First-principles data

Formula, Symmetry, Method, Birefringence magnitude, Index of refraction
Sr₂CdSbP, Cmc2₁, "r²SCAN, of the electrons alone, at long wavelengths", 0.009, 3.040
lithium scandium sulfide (LiScS₂), P-3m1, "r²SCAN, of the electrons alone, at long wavelengths", 0.326, 2.519